r2SCAN predicts that the (100) epsilon-SnCu$_{3}$ surface (space group Pmmn) (film thickness 8.5 Å) has a near-Fermi-level density of states (DOS, window half-width ≈ 0.2 eV) of 0.301 states/eV per atom.
WC predicts that L11 CuPt (space group R$\bar{3}$m) has a near-Fermi-level density of states (DOS, window half-width ≈ 0.2 eV) of 0.435 states/eV per atom and a mean carrier speed at the Fermi energy of 7.261 10⁵ m/s.
EAM (force field) predicts that Al$_{3}$Ni$_{2}$Co (space group Cmmm) has a cell volume per atom of 13.2 Å³/atom.
r2SCAN predicts that ZrRbKF$_{6}$ (space group P$\bar{3}$m1) has a cell volume per atom of 16.4 Å³/atom.